DFT results

cristobalite SiO<sub>2</sub> (space group P4<sub>1</sub>2<sub>1</sub>2)
functional: r2SCAN
distance between the nearest silicon and oxygen atoms: 1.61 Å

Mg<sub>2</sub>ZnSe<sub>2</sub>S (space group Cmc2<sub>1</sub>), F dopant on a S site (F<sub>S</sub>)
functional: HSE06
(−1/+1) transition level above the valence band: 2.75 eV
(−1/+1) transition level below the conduction band: 0.79 eV

NbS<sub>2</sub>Cl<sub>2</sub> (space group C2/m), (001) surface plane, S-terminated, with 2 Cl, S and 2 Nb beneath
functional: r2SCAN+rVV10
surface energy: 0.1 J/m2

VOSe (space group P3m1)
functional: r2SCAN+rVV10
μ_0M_s: 0.29 T
DOS spin polarization at E<sub>F</sub>: 82 %

MoO2Cl2 (space group Pmm2)
functional: r2SCAN+rVV10
formation energy from the elements: -1.6 eV per atom
lab value: MoO2Cl2 (phase not stated): formation enthalpy = -732.1 kJ/mol (298 K)

SbOF<sub>3</sub> (space group P-1)
functional: r2SCAN+rVV10
E<sub>exf</sub>: 11.1 meV/Å^2
E<sub>exf</sub>: 35 meV atom⁻¹
monolayer IP: 10.16 eV

Mg<sub>2</sub>HgTe<sub>3</sub> (space group Cc), Ni dopant on a Mg site (Ni<sub>Mg</sub>), at (0, 0.08, 0), Wyckoff 4a
functional: r2SCAN+rVV10 with HSE06 band edges
(0/+1) donor level above the valence band: 0.25 eV
(0/+1) donor level below the conduction band: 1.83 eV
(−1/0) acceptor level above the valence band: 1.38 eV
(−1/0) acceptor level below the conduction band: 0.69 eV

K<sub>2</sub>NaMoF<sub>6</sub> (space group Fm-3m), (100) surface plane, terminated by a half-occupied layer of K<sub>2</sub>F<sub>2</sub>, with NaMoF<sub>4</sub> beneath, from the bulk band edges
functional: HSE06
electron affinity: -0.2 eV

FeCo2Al3 (space group P4/mmm), (100) surface, ending in half a plane of Al over FeCo2
functional: r2SCAN
local magnetic moment of the topmost Fe atoms: 2.65 Bohr magnetons

CaAu<sub>2</sub>O<sub>4</sub> (space group I4<sub>1</sub>/a), Cl dopant on an O site (Cl<sub>O</sub>)
functional: r2SCAN with HSE06 band edges
number of unpaired electrons (q = +1): 0.00
number of unpaired electrons (q = 0): 1
number of unpaired electrons (q = -1): 2

HfZrO<sub>4</sub> (space group Pc), La–Mg complex (La<sub>Hf</sub>–Mg<sub>Hf</sub>), chemically ordered alloy
functional: HSE06
total magnetic moment in charge state 0: 1 Bohr magnetons
total magnetic moment in charge state -1: 0 Bohr magnetons
total magnetic moment in charge state -3: 0 Bohr magnetons

La2ZnPtO6 (space group P21/c), Eu on La's site
functional: HSE06
(−1/0) acceptor level above the valence band: 2.74 eV
(−1/0) acceptor level below the conduction band: 0.61 eV

Cs<sub>2</sub>PtC<sub>2</sub> (space group P-3m1), H interstitial defect (H<sub>i</sub>), in the growth environment that most promotes this defect
functional: r2SCAN with HSE06 band edges
formation energy in the +1 charge state with the Fermi level at the valence band maximum: 0.82 eV
formation energy in the 0 charge state with the Fermi level at the valence band maximum: 1.33 eV
formation energy in the -1 charge state with the Fermi level at the valence band maximum: 2.65 eV

MgW<sub>2</sub>O<sub>6</sub> (space group Pmn2<sub>1</sub>), (210) surface plane, O-terminated, with O and W<sub>2</sub>O beneath, from the bulk band edges
functional: HSE06
electron affinity: 4.8 eV

Bi<sub>7</sub>Nb<sub>3</sub>O<sub>18</sub> (space group P1), H interstitial defect (H<sub>i</sub>)
functional: r2SCAN with HSE06 band edges
(−1/+1) transition level above the valence band: 2.75 eV
(−1/+1) transition level below the conduction band: 0.50 eV

Sc<sub>3</sub>In<sub>3</sub>ZrSe<sub>8</sub> (space group R-3m), Mg dopant on a Sc site (Mg<sub>Sc</sub>)
functional: r2SCAN+rVV10 with HSE06 band edges
(−1/0) acceptor level above the valence band: 0.00 eV
(−1/0) acceptor level below the conduction band: 0.29 eV